Computed values

Task: estimate the rev-vdW-DF2 result for the C49-TiSi2(021) slab (bulk axes a < c < b) with a layer of Ti adatoms on its Si-terminated surface (periodic surface cell of 1.36 square nanometres) (remark: not checked against measurements; lies above a mixture of thinner and denser layers in rev-vdW-DF2).
Answer: average formation energy per adsorbed species at 8.8 per square nanometre, referred to solid titanium -0.05 eV

Task: estimate the r²SCAN ΔSCF result for an In atom (with a share of the trapped electrons; neighbours O at 2.11, 2.27, 2.32, 2.40 and 2.44 Å; nearest metal Ga at 2.65 Å; 2.29 Å from the defect) at an O vacancy holding one H (charge -1; as H on metal; the missing O was bonded to 3 In and 1 Ga; nearest metals Ga at 2.0 Å, Ga at 2.2 Å, In at 2.3 Å, In at 2.3 Å and In at 2.9 Å) in InGaZnO4 in the amorphous phase (remark: not checked against measurements; a learned potential made the glass; metals trap two of the electrons, and in HSE06 such forms are almost never as stable as charge +1; includes a lasting rearrangement of the glass; without the cell's charged background, about 0.2 eV higher per unit of positive charge).
Answer: ΔBE(In 3d) relative to the In mean in the defect-free film -0.23 eV

Q: What does r²SCAN+rVV10 give for (Y_Hf, V_O) defect pair at the 180° domain wall parallel to (100) in the polar orthorhombic Pca2₁ phase of HfO2 (unreversed tetragonal mode, in-register polar layers, q = +1, pair at nonpolar parent positions (0, 0, 0) and (0.25, -0.25, 0.25), O site (CN = 3), ADW = 51 Å² per pair) (remark: not checked against measurements; the defect changes its form as the wall passes; a layer can be half reversed, so the wall's places are only nominal; the wall slides freely from some places; the fixed cell favours places midway through a step; the wall is held partway through a step, so it depends on the defects' spacing; uncorrected for its images' field, which can attract the wall)?
A: The energy of attraction between the defect and the domain wall (negative if they repel) is 0.565 eV.

Q: What does HSE06 (partly with r²SCAN force constants) + T-matrix and Boltzmann transport give for interstitial N in diamond cubic Si [Fd-3m] (charge +1, no free-carrier scattering) (remark: the same calculation in r2SCAN missed its lab check on dopants that give free carriers; rough, as it's largely extrapolated to long waves; from a small supercell, whose images affect the defect strongly)?
A: The phononic thermal conductivity at 300 K with 1 × 10²¹ defects per cubic centimetre is 28.7 W/m·K.

Task: estimate the PBEsol result for rutile TiO2 with 1 Sn for Ti in 8 formula units ((110) film clamped to the lattice of SnO2, space group Cm) (remark: not checked against measurements).
Answer: deformation energy vs. the unstressed lattice 216.1 meV per formula unit, avg. in-plane stress (tensile +, compressive −) 14.2 GPa, in-plane film strain due to the basal lattice mismatch (positive if tensile) 3.17 % and in-plane strain imposed via lattice parameter c (positive = tensile) 7.99 %

Q: What does B2GP-PLYP-D3(BJ)//ωB97X-D3(BJ) give for gaseous PdH2 (name: palladium dihydride) (remark: the singlet is spin-contaminated, so the true gap may differ much; a species has a lower, rearranged form)?
A: The electronic energy of the singlet state with respect to the triplet state is 0.44 eV.

Task: estimate the a mean-field microkinetic model on rev-vdW-DF2 (worse than guessing on published processes) result for thermal (plasma-free) ALD of Mo on the (110) face of molybdenum with each Mo((CH3)3CN)2(N(CH3)2)2 dose followed by a dose of Si2H6 (doses: 10 Pa for 2 s then 100 Pa for 10 s, with 5 s purges) (remark: this model missed its lab check; the model has no sink for the precursor's carbon, so any that stays limits growth; saturation is unsure, as dense layers rebuild the surface; no growth of Mo, with solid MoSi2 favoured; that may be false, as this functional puts deposition too far uphill).
Answer: net Mo loading per cycle at T = 400 °C 0.00 atoms/nm²

Task: estimate the PBEsol + Boltzmann transport with a constant mean free path result for Nb2B3 [Cmcm] (r2SCAN-optimized geometry with lattice parameters c < a < b) (remark: not checked against measurements).
Answer: relative resistivity change in a transverse magnetic field (orbital effect, averaged over three axes, B times mean free path of 100 T nm) 2.2 %, relative resistivity change in a transverse magnetic field (orbital effect, averaged over three axes, B times mean free path of 1000 T nm) 50 %, orbital magnetoresistance with field parallel to current (average of three axes, B times mean free path = 100 T nm) 1.0 % and orbital magnetoresistance with field parallel to current (average of three axes, B times mean free path = 1000 T nm) 19 %

Task: estimate the optB88-vdW//rev-vdW-DF2 result for the reaction Ru(C2H5)Cp(CO)2* → Ru(cyclo[CCHCHCHCH])(C2H5)(CO)2* + H* on Ru(0001) precovered with 7.5 H per nm² (periodic surface cell of 1.59 square nanometres) (remark: the same calculation in rev-vdW-DF2 missed its lab check on clean surfaces' barriers).
Answer: activation energy from the adsorbed reactant 0.31 eV, saddle-point energy with respect to the gaseous reactant -2.14 eV and change in apparent activation energy relative to the clean surface, both measured from the gas phase 0.21 eV

Task: estimate the HSE06-D3//r²SCAN+rVV10 result for Hf(NMe2)4 adsorbed on Ge(100)-(2×1), with one OH and one H on each dimer, and every OH on the same side of the row (coverage 0.78 per nm², reacted: HfC8H26N4O (with H2O from the surface, on Ge and O)) (remark: not checked against measurements; other products may be lower).
Answer: reactive adsorption energy E_ads vs. gas-phase adsorbate (more negative = stronger binding) -2.62 eV

Task: estimate the r²SCAN+rVV10 result for the reaction [C2H3O2]* + Ru(EtCp)(dmpd) → dmpd* + [C2H3O2]Ru(EtCp)* (Ru(EtCp)(dmpd) = (2,4-dimethylpentadienyl)(ethylcyclopentadienyl)ruthenium) at a full inhibitor layer of acetic acid (bound by AcOH → C2H3O2* + ½ H2; 5.6 per nm²) on clean (100)-oriented TiN surface (1.78 nm² periodic slab model) (remark: not checked against measurements; from a constrained structure, not a true saddle).
Answer: transition-state energy relative to the separated reactants 5.03 eV

Q: What does optB88-vdW//rev-vdW-DF2 give for the elementary step Al(CH3)ClI* + * → Al(CH3)I* + Cl* on Al3Ta(110) with Al termination (remark: the same calculation in rev-vdW-DF2 missed its lab check; no saddle was found on the path; the top lies below the separated reactants or products)?
A: The top of the proposed energy profile, referenced to the adsorbed reactant is 0.37 eV and the highest energy on the proposed pathway, relative to the vapour-phase reactant is -1.71 eV.

Q: What does PBEsol on rescaled r²SCAN geometries give for a free-standing 0.44 nm diameter [001] nanowire of WSi2 [I4/mmm] (9 atoms per repeat, as W3Si6) (remark: partly reconstructed from the ideal cut)?
A: The largest atomic moment, m_max is 0.36 μB, the lowest signed atom-resolved magnetic moment (positive along the largest moment) is -0.01 μB and the sum of local magnetic moments per 9-atom cell is 0.63 μB.

Q: What does r²SCAN on r²SCAN+rVV10 geometries give for a surface Hf atom (bonded to 6 O, and to N of the adsorbate; 0.9 Å below the adsorbate-free surface's top heavy atom) beside the adsorbed product of the step O-H* + Hf(NEtMe)4 → O-Hf(NEtMe)3* + HNEtMe on hydroxylated monoclinic HfO2(001), with 7.6 bridging OH per nm² (coverage 0.95 per nm²) (remark: the product may have lower forms)?
A: The Bader effective charge of hafnium in the ground state is 2.64 e and the Bader charge of Hf with the core hole (hole charge included) is 2.75 e.

Q: What does HSE06 give for Se-doped wurtzite ZnO (4.17% anion substitution) (σ = 0, Zn48O46Se2 supercell) (remark: this method missed its lab check)?
A: The calculated band-gap energy (counting any defect levels) is 2.23 eV.

Q: What does scalar-relativistic r²SCAN give for a pair of neutral F and In atoms in vacuum (lowest-energy state found, μ > 0 for In(δ+) polarity)?
A: The dipole moment μ at an interatomic distance of 1.1 Å is -4.23 D, the dipole moment μ at an interatomic distance of 1.2 Å is -2.94 D, the dipole moment μ at an interatomic distance of 1.3 Å is -1.94 D, the dipole moment μ at an interatomic distance of 1.4 Å is -1.11 D, the dipole moment μ at an interatomic distance of 1.5 Å is -0.35 D and the dipole moment μ at an interatomic distance of 1.6 Å is 0.37 D.

Q: What does scalar-relativistic Hartree-Fock give for a pair of neutral Si and Zr atoms in vacuum (collision: head-on, energy: CM frame, electronic state: lowest found) (remark: not checked against measurements)?
A: The r_min(E = 1 eV) is 1.979 Å, the r_min(E = 3 eV) is 1.819 Å, the r_min(E = 10 eV) is 1.579 Å, the r_min(E = 30 eV) is 1.319 Å, the r_min(E = 100 eV) is 1.033 Å and the r_min(E = 300 eV) is 0.759 Å.

Q: What does HSE06 give for a substitutional phosphorus impurity at the gallium site (P(Ga)) in wurtzite GaN [P63mc] (net charge +2 e)?
A: The on-site force constant of P along the softest direction is 37.5 eV/Å², the on-site force constant of P along the intermediate principal axis is 38.6 eV/Å² and the largest eigenvalue of the on-site force-constant matrix of P is 38.6 eV/Å².

Q: What does ωB97M-V without VV10//ωB97X-D3(BJ) give for gaseous CrO2Cl (name: chlorodioxochromium)?
A: The μ_tot is 0.97 D.

Q: What does RPBE give for khatyrkite (CuAl2) (remark: not checked against measurements)?
A: The λep is 0.421, the electron–phonon transport coupling parameter λtr for current along a is 0.380, the transport electron-phonon coupling constant λtr along c is 0.417 and the logarithmic mean phonon energy, ω_log is 19.9 meV.

Task: estimate the LAK on r²SCAN geometries result for an O atom (bonded to 3 In at 2.05 to 2.15 Å) in In2O3 in the amorphous phase (defect-free, melt-quenched sample 1) (remark: such values missed their lab check; a learned potential made the glass).
Answer: ¹⁷O quadrupolar coupling constant C_Q 4.75 MHz

Task: estimate the PBEsol (partly with r²SCAN force constants) + T-matrix and Boltzmann transport result for a substitutional boron impurity at the phosphorus site (B(P)) in ZB InP (net charge -2 per defect, number density 1 x 10^20/cm^3, scattering by free charge carriers excluded) (remark: the same calculation in r2SCAN missed its lab check on dopants that give free carriers; the defect's scattering is probably a little low).
Answer: lattice thermal conductivity κL at 300 K including only the force-constant perturbation of the defect 30.9 W/m·K

Task: estimate the LC-ωPBE-D3(BJ)/SMD//B3LYP-D4 result for the aqueous cleavage of the Si-O bond of Si(SiH3)3-OH (a cluster model of silicon) by HF with H3O⁺ (with 3 extra waters treated explicitly, 1 mol L⁻¹ preassembled etchant, direct pathway involving no adduct) (remark: this method missed its lab check).
Answer: ΔG‡(25 °C, largest rise from reactants or any earlier minimum) 47.7 kJ mol⁻¹ and log10 of the Eyring rate constant per bond (s⁻¹) at 25 °C and 1 M preassociated etchant 4.4

Task: estimate the RPBE//rev-vdW-DF2 result for an adlayer of SiH3 on the Si termination of NbSi2(10-12) (periodic surface cell of 1.53 square nanometres) (remark: not checked against measurements).
Answer: E_form per adsorbate (mean, 0.7 nm⁻², reference states SiH4(g), H2(g)) -0.41 eV, E_form per adsorbate (mean, 2.6 nm⁻², reference states SiH4(g), H2(g)) -0.42 eV, E_form per adsorbate (mean, 3.9 nm⁻², reference states SiH4(g), H2(g)) -0.34 eV, E_form per adsorbate (mean, 5.2 nm⁻², reference states SiH4(g), H2(g)) -0.29 eV, E_form per adsorbate (mean, 6.5 nm⁻², reference states SiH4(g), H2(g)) -0.12 eV and E_form per adsorbate (mean, 7.8 nm⁻², reference states SiH4(g), H2(g)) 0.04 eV

Q: What does ωB97X-D3(BJ) give for the transition state of the gas-phase reaction Al(CH3CH(CH3)O)(CH3)2 + Si(NH2)(OSiH3)3 → Al(NHSi(OSiH3)3)(CH3CH(CH3)O)(CH3) + CH4 (singlet path; second reactant: a molecular model of an amino group on oxide; surface modeled: silicon oxynitride)?
A: The magnitude of the imaginary vibrational frequency is 1514 cm-1, the d(Al–H) of the additional bond between the reactants is 1.78 Å, the MBO(Al–H) for the additional bond between reactants 1 and 2 is 0.22 and the net Hirshfeld charge on the first reactant moiety is 0.05 e.

Q: What does r2SCAN give for amorphous MoN (without spin) (remark: not checked against measurements; a learned potential made the glass)?
A: The mass density, ρ is 7.95 g cm⁻³ and the density of states at the Fermi level is 0.39 states/(eV atom).

Task: estimate the r²SCAN-D4/SMD//B3LYP-D4 result for acid hydrolysis of the Ga–As bond in the GaAs cluster model Ga(OH)2(H2O)-AsH2 by aqueous H3O⁺ (1 further explicit water, etchant at 1 mol/L, hydrolysis) (remark: this method missed its lab check; includes the metal's uptake of water; the metal may hold too few waters; with so few waters the separated reactants lie too high, so the etchant seems too reactive).
Answer: ΔGRC relative to isolated reactants (T = 25 °C) -23.0 kJ mol⁻¹, ΔG(TS1) vs. separated reactants (H transfer, 25 °C) 38.0 kJ mol⁻¹, ΔG(intermediate) vs. separated reactants (bond intact, no new ligand on the metal except H2O, 25 °C) -0.8 kJ mol⁻¹ and Gibbs free energy of the product complex relative to the separated reactants at 25 °C 6.5 kJ mol⁻¹

Q: What does r2SCAN give for amorphous Ru46W28N26 with one Ru atom replaced by Cu (arithmetic mean over sites) (remark: not checked against measurements; a learned potential made the glass; only 1 site gave a value; sites were chosen for an easy hop of the host's atom)?
A: The ΔE‡ for the hop into a neighboring Ru vacancy is 0.28 eV and the difference in vacancy-mediated diffusion activation energy from Ru self-diffusion, taken as barrier difference less vacancy binding energy is -0.54 eV.

Q: What does optB88-vdW//rev-vdW-DF2 give for the reaction Ti(cyclo[CCHCHCHCH])* → Ti* + cyclo[CCHCHCHCH]* on Si-terminated TiSi(210) (axes b < c < a) (remark: this method puts whole depositions too far uphill)?
A: The reaction energy E_rxn, non-interacting separate adsorbates is 1.22 eV.

Q: What does rev-vdW-DF2 give for the SiH2CH3 adsorbate on Cu(111) (remark: this method missed its lab check)?
A: The ΔEf (vs. CH4(g), SiH4(g), H2(g)) is -0.35 eV.

Q: What does LC-ωPBE-D3(BJ)/SMD//B3LYP-D4 give for the rupture of the Si–Cl bond in SiH3-Cl on reaction with F⁻ in aqueous medium (3 extra explicit H2O, [etchant] = 1 M, associative pathway) (remark: this method missed its lab check; the change with temperature is unreliable; rough, as its top isn't a saddle)?
A: The log10(k_Eyring/s⁻¹) per bond at 80 °C with 1 mol/L etchant is 7.1.

Task: estimate the PBEsol on r²SCAN+rVV10 geometries result for a Pca2_1 ZrO2 (001) slab in vacuum (6 cation layers) (polar axis ∥ c, NH3 coverage of 1 per 27 Å² cell on each face, face signs from as-cut P) (remark: not checked against measurements; the film left that phase as it relaxed, and what it became depends on the search; sensitive to the arrangement of H).
Answer: vacuum-level shift on going from the negatively to the positively polarised face 0.00 eV